DFT results

Sr2Pt3AuGa4 in C222, Al substituting for Ga (site 1 of 3), 1 in 12 | BEEF-vdW | mean density of states in a window of roughly ±0.4 eV centred on E<sub>F</sub>: 0.488 states/eV per atom
Mo<sub>2</sub>TaTi in Cmcm, orthorhombic, (001) face, t<sub>film</sub> = 6.7 Å | hybrid DFT (HSE06) | calculated E<sub>g</sub>: 0.00 eV
Al<sub>2</sub>MnV in F-43m, cubic, (110) face, t<sub>film</sub> = 12.4 Å | DFT-PBEsol | highest spin magnetic moment among all atomic sites: 1.843 μ_B
Al<sub>2</sub>SiSe in I-42d, tetragonal, (110) face, t<sub>film</sub> = 10.1 Å | DFT (r2SCAN) | surface energy σ: 0.79 J m⁻²
AlTi<sub>2</sub>HfN in Cmcm, orthorhombic, neutral B interstitial, supercell size: 30 atoms, reference: pure elements | r2SCAN+SOC (remark: doubtful: it includes the strain energy of another functional's geometry) | defect formation energy: 0.72 eV
Fe6Ga in R-3m, (10-11) surface, 10.2 Å film | DFT (r2SCAN) | magnetic moment: 2.33 μB per atom
NbTa<sub>2</sub>CN<sub>2</sub> in P3m1, trigonal | optB88-vdW (remark: doubtful: it includes the strain energy of another functional's geometry) | E<sub>f</sub>: -1.17 eV/atom
NaIBr<sub>2</sub> in P6<sub>3</sub>/mmc, hexagonal, (11-20) face, t<sub>film</sub> = 9.2 Å | DFT (r2SCAN) | surface energy σ: 0.11 J m⁻²
Cu<sub>2</sub>Al<sub>2</sub>Ti in R-3m, rhombohedral | DFT (r2SCAN) | mean density of states in a window of roughly ±0.4 eV centred on E<sub>F</sub>: 0.625 states/eV per atom
Sc3NiAu2 in P-3m1, (10-10) surface, 12.1 Å film | hybrid DFT (HSE06) | calculated E<sub>g</sub>: 0.00 eV
ordered YP<sub>0.8</sub>Sb<sub>0.2</sub> in R-3m, rhombohedral, (11-20) face, t<sub>film</sub> = 8.0 Å | rev-vdW-DF2 (remark: doubtful: it includes the strain energy of another functional's geometry) | surface energy σ: 1.54 J m⁻²
In<sub>2</sub>PdSc, (001) slab, approximately 11 Å thick, indexed in the ordered unit cell, with Sn on the outermost In sites | hybrid DFT (HSE06) | mean density of states in a window of roughly ±0.2 eV centred on E<sub>F</sub>: 0.627 states/eV per atom